Calculated properties

Task: estimate the GGA-PBEsol result for EuLi2 (Fd-3m).
Answer: total magnetic moment per atom 2.6 Bohr magnetons per atom